crystal & symmetry & case & functional & remark & theoretical E$_{gap}$ [eV] \\
\hline
trigonal Ir$_2$AgCuAl$_6$ & P3m1, #156 & - & DFT-PBEsol & - & 0.00 \\
monoclinic WSnS$_4$ & Cm, #8 & - & r2SCAN+rVV10 & - & 0.00 \\
AuCu2Li & I-4m2 & +2.4% biaxial strain in the (110) plane & DFT-r2SCAN & - & 0.00 \\
orthorhombic InAl$_3$P$_4$ & Amm2, #38 & - & RS-DDH & - & 2.05 \\
tetragonal LaRh$_2$Si$_2$ & I4/mmm, #139 & - & DFT-HSE06 & - & 0.00 \\
beta-magnesium pyrovanadate & - & +0.5% uniaxial strain parallel to [010] & HISS & doubtful: the cell isn't fully relaxed & 5.37 \\
monoclinic Sr$_5$BiPO$_2$ & Cm, #8 & - & PBEsol+D3(BJ) & - & 0.97 \\
tetragonal Ru$_2$Mo$_2$Si$_3$Ge & P4mm, #99 & - & BEEF-vdW & - & 0.00 \\